{"compound": "MoSi₅C₆", "space_group": "P3m1, No. 156", "system": "Sb_Si defect (site 4 of 5), 1 in 20", "method": "r2SCAN", "substitution energy E_sub [eV]": 4.00}
{"compound": "Ti₄CoCu₃", "space_group": "P4mm, No. 99", "system": "Mo_Ti defect (site 1 of 3), 1 in 16", "method": "r2SCAN", "substitution energy E_sub [eV]": 0.20}
{"compound": "MgZr₆Al", "space_group": "P4/mmm, No. 123", "system": "Mn_Mg defect, 1 in 4", "method": "PBEsol", "substitution energy E_sub [eV]": 0.72}
{"compound": "Ag4Zn", "space_group": "C2/m", "system": "Cd substituting for Ag, 1 in 24", "method": "PBEsol", "substitution energy E_sub [eV]": -0.09}
{"compound": "Ta₂NbCN₂", "space_group": "P3m1, No. 156", "system": "P_N defect (next to 6 Ta), 1 in 8", "method": "r2SCAN+rVV10", "remark": "doubtful: it includes the strain energy of another functional's geometry", "substitution energy E_sub [eV]": 3.00}
{"compound": "WCrMn4", "space_group": "F-43m", "system": "Sb substituting for Cr, 1 in 4", "method": "LDA", "remark": "doubtful: it includes the strain energy of another functional's geometry", "substitution energy E_sub [eV]": 0.77}
{"compound": "antarcticite (CaH₁₂O₆Cl₂)", "system": "S_O defect (3-fold site), 1 in 12", "method": "PBEsol", "substitution energy E_sub [eV]": 3.31}
{"compound": "TiTa3O6", "space_group": "R-3", "system": "Cl substituting for O (4-fold site), 1 in 24", "method": "SevenNet-0 (machine-learned potential)", "substitution energy E_sub [eV]": 3.30}
{"compound": "Cd2Zn3Te5", "space_group": "R3m", "system": "Se substituting for Te (site 4 of 5), 1 in 20", "method": "SevenNet-l3i5 (machine-learned potential)", "substitution energy E_sub [eV]": -0.18}
{"compound": "Hf₃Sn₂S₅Se₅", "space_group": "P3m1, No. 156", "system": "Cr_Sn defect (site 2 of 2), 1 in 6", "method": "r2SCAN+rVV10", "substitution energy E_sub [eV]": -0.29}
{"compound": "V₂Si₂O₇", "space_group": "Fd-3m, No. 227", "system": "S_O defect (next to 4 V), 1 in 28", "method": "HSE06", "substitution energy E_sub [eV]": 5.66}
{"compound": "Zr₃Se₂Te₄", "space_group": "P-3m1, No. 164", "system": "Sn_Zr defect (next to 6 Te), 1 in 12", "method": "LDA", "remark": "doubtful: it includes the strain energy of another functional's geometry", "substitution energy E_sub [eV]": 3.19}